a-SiO₂ (4.1 OH/nm²), C atom (in a molecule with no bond to the surface; bonded to 2 C; one of 2 alike) of intact adsorbed 3-hexyne, adsorbed at an areal density of 0.69/nm² by r²SCAN ΔSCF on r²SCAN+rVV10 geometries (remark: its lab check passed, but had no case like this; one small patch, and a learned potential made the glass; the surface is metastable, as it has a lower form) => C 1s BE (vs. E_vac of the adsorbate-free surface, one-point calibration to experiment) 290.36 eV
clean Si(100)-p(2×2) surface with asymmetric dimers, C atom (in C6H16NSi; bonded to 3 H and C; one of 4 alike) of reacted SiH3(NiPr2) (split into C6H16NSi (on Si) and H (on Si)), adsorbed at an areal density of 0.85/nm² by r²SCAN ΔSCF on r²SCAN+rVV10 geometries (remark: its lab check passed, but had no case like this; other products may be lower) => C 1s BE (vs. E_vac of the adsorbate-free surface, one-point calibration to experiment) 290.52 eV